{"compound": "SiO₂(101) (α-cristobalite, OSiMe3: 2.4 nm⁻², OH: 2.4 nm⁻²)", "system": "O atom (in a molecule with no bond to the surface; bonded to C; accepting an H bond from O) of intact adsorbed acetic acid, coverage 0.61 per nm²", "method": "r2SCAN ΔSCF on r2SCAN+rVV10 geometries", "remark": "its lab check passed, but had no case like this; one of several forms of this termination; at best metastable, as a reacted form is lower", "O 1s XPS binding energy referred to the vacuum level of the surface before adsorption and calibrated to a single measured peak [eV]": 537.14, "O 1s CLS relative to the substrate component [eV]": -0.13, "O 1s CLS in the initial-state approximation, relative to the substrate peak [eV]": -0.14, "O 1s core-level shift from the substrate line (final-state part only) [eV]": 0.01}